Calculations on the gas-phase ion-pair formation e⁻ + tBuCHO → (CH3)2CCHO⁺ + CH3⁻ + e⁻ (parent molecule: 2,2-dimethylpropanal) with r²SCAN-D4//ωB97X-D3(BJ) (remark: not checked against measurements) yield a thermochemical threshold at 0 K of 11.17 eV. With B2GP-PLYP-D3(BJ)//ωB97X-D3(BJ), we obtain for the H-loss channel forming Si(NH$_2$)$_3$⁻ in DEA to gaseous SiH(NH$_2$)$_3$ (remark: not checked against measurements) a thermochemical threshold at 0 K of 3.31 eV. Calculations on the gas-phase dissociative electron attachment e⁻ + SiMe3(NC4H8) → SiMe2(NC4H8) + CH3⁻ (ligand: pyrrolidino) with PBE0-D3(BJ)//ωB97X-D3(BJ) (remark: not checked against measurements) yield a thermochemical threshold at 0 K of 3.78 eV. Calculations on the gas-phase electron–ScOBr collision process yielding the ScBr⁺ fragment ion, a neutral O atom and 2 free electrons with B2GP-PLYP-D3(BJ)//ωB97X-D3(BJ) (remark: not checked against measurements) yield a thermochemical threshold at 0 K of 13.71 eV. Calculations on the gas-phase dissociative electron attachment e⁻ + C6H5Br → Ph + Br⁻ (parent molecule: bromobenzene) with ωB97M-V//ωB97X-D3(BJ) (remark: not checked against measurements) yield a thermochemical threshold at 0 K of 0.24 eV. Calculations on the gas-phase dissociative electron attachment e⁻ + AsO → As + O⁻ with PBE0-D3(BJ)//ωB97X-D3(BJ) (remark: not checked against measurements) yield a thermochemical threshold at 0 K of 3.36 eV. With PBE0-D3(BJ)//ωB97X-D3(BJ), we obtain for the gas-phase dissociative electron attachment e⁻ + AlMeBr2 → AlMeBr + Br⁻ (remark: not checked against measurements) a thermochemical threshold at 0 K of 1.01 eV. Calculations on the gas-phase dissociative electron attachment e⁻ + ZrMeF3 → ZrMeF2⁻ + F with PBE0-D3(BJ)//ωB97X-D3(BJ) (remark: not checked against measurements) yield a thermochemical threshold at 0 K of 6.02 eV. Calculations on the gas-phase electron–ZrF$_3$(OH) collision process yielding the ZrF$_2$(OH)⁺ fragment ion, a neutral F atom and 2 free electrons with ωB97M-V//ωB97X-D3(BJ) (remark: not checked against measurements) yield a thermochemical threshold at 0 K of 14.02 eV. Calculations on the gas-phase dissociative electron attachment e⁻ + Ge(OH)(Me-amd) → Ge(Me-amd) + OH⁻ (Me-amd: N,N'-dimethylacetamidinato) with PBE0-D3(BJ)//ωB97X-D3(BJ) (remark: not checked against measurements) yield a thermochemical threshold at 0 K of 2.40 eV. Calculations on the I-loss channel forming SbI⁻ in DEA to gaseous SbI$_2$ with r²SCAN-D4//ωB97X-D3(BJ) (remark: not checked against measurements) yield a thermochemical threshold at 0 K of 0.49 eV. With PBE0-D3(BJ)//ωB97X-D3(BJ), we obtain for the formation of the C$_2$F$_5$⁺/Cl⁻ ion pair in electron collisions with free C$_2$F$_5$Cl molecules (parent molecule: chloropentafluoroethane) (remark: not checked against measurements) a thermochemical threshold at 0 K of 9.29 eV.